DFT results

According to RPBE on r2SCAN geometries, zinc impurity atoms dissolved in Ni₃Si (Pm3̄m) (chemical-potential range limited by precipitation of the pure elements or by vacancies forming spontaneously, without other compounds as competing phases) (remark: not checked against measurements) has a Q_int (equilibrium, Ni-rich, from the most stable site) of 4.54 eV and a Q_int (equilibrium, Si-rich, from the most stable site) of 4.25 eV.